Computed values

Calculations on an O atom (bonded to 3 In and 1 Zn; 3.36 Å from the defect) at an O vacancy (charge +2; the missing O was bonded to 1 In and 2 Ga; nearest metals In at 2.1 Å, Ga at 2.6 Å, Ga at 2.7 Å, Ga at 2.8 Å and Zn at 3.0 Å) in InGaZnO4 with an amorphous structure with LAK on r²SCAN geometries (remark: such values missed their lab check; a learned potential made the glass; includes a lasting rearrangement of the glass) yield a ¹⁷O NMR quadrupolar coupling parameter C_Q of -2.57 MHz.